compound; symmetry; system; experimental value; functional; remark; result
CuMoSe3Te; Pm; -; -; MACE-MPA-0 (machine-learned potential); doubtful: it includes the strain energy of another functional's geometry; formation energy from the elements -0.19 eV per atom
MgSiO3; Pbca; +3% shear strain between [010] and [001]; unstrained MgSiO3 (enstatite, Pbca): static permittivity 8.23; PBEsol; -; static dielectric constant ε0 7.4
trigonal Sn₅Pb₄Si₃; P3m1, no. 156; -; -; HSE06; -; near-Fermi-level density of states (DOS, window half-width ≈ 0.4 eV) 0.131 states/eV per atom
tetragonal TiCr₅Ga₂; P4̄m2, no. 115; uniaxial strain ε = +3% along [100]; -; r²SCAN; doubtful; nearest-neighbor distance averaged over all atoms 2.304 Å
tetragonal ErFeGa₅; P4/mmm, no. 123; -; -; PBEsol; -; formation energy from the elements -0.44 eV per atom
ZrCr2MnO8; Cm; on the lattice of TiCr2MnO8; -; HSE03; -; net magnetization 0.58 μB per atom
tetragonal Ti₂MnRu₃; P4/mmm, no. 123; -; -; PET-OMat-S (machine-learned potential); without LO-TO splitting; highest phonon wavenumber at q = 0 (without LO–TO splitting) 318 cm-1
CuAgCdSiSe2Te2; P1; -; -; HSE06; -; theoretical bandgap energy 1.22 eV
tetragonal Lu₂FeO₄; I4/mmm, no. 139; -; -; rMS-RPBEl; -; maximum spin magnetic moment on a single atom 2.263 μB
hexagonal MnNiSn; P6₃/mmc, no. 194; -; -; r²SCAN; -; "near-Fermi-level density of states (DOS, window half-width ≈ 0.2 eV) 0.565 states/eV per atom; spin polarization around the Fermi energy -49.34 %; arithmetic mean of the Voigt and Reuss shear moduli 36.33 GPa; Hill-averaged Young's modulus 98.02 GPa; single-crystal elastic constant C11 184.7 GPa; single-crystal elastic constant C12 137.9 GPa"
tetragonal VFe; P4/mmm, no. 123; -; -; PBEsol; -; formation energy from the elements -0.16 eV per atom
monoclinic Pd₅AuC₂; C2, no. 5; -; -; MACE-MPA-0 (machine-learned potential); -; "arithmetic mean of the Voigt and Reuss shear moduli 29.41 GPa; Hill-averaged Young's modulus 81.94 GPa; Hill-averaged Poisson ratio 0.393; isotropic aggregate VP 3.844 km s⁻¹; polycrystalline transverse sound velocity 1.614 km s⁻¹; elastic Debye temperature θD 226.3 K"
cubic Na₃TeF; Pm3̄m, no. 221; +1.5% equibiaxial strain in (001), other strain components zero; -; LDA; -; "hole effective mass (harmonic mean over directions) 0.733 m0; strain energy Es 2.461 meV atom⁻¹; ⟨σ∥⟩ (tension positive) 1.308 GPa"
monoclinic Ni₅AgCu₄Al₂; Cm, no. 8; -; -; PBEsol; -; formation energy from the elements -0.20 eV per atom
tetragonal CaRuCuSi₂; I4̄m2, no. 119; -; -; PET-OMat-S (machine-learned potential); without LO-TO splitting; highest phonon wavenumber at q = 0 (without LO–TO splitting) 355 cm-1
trigonal TaTi₂O₆; P312, no. 149; -; -; TPSS; -; "near-Fermi-level density of states (DOS, window half-width ≈ 0.2 eV) 0.496 states/eV per atom; spin polarization around the Fermi energy 79.41 %; maximum spin magnetic moment on a single atom 0.492 μB"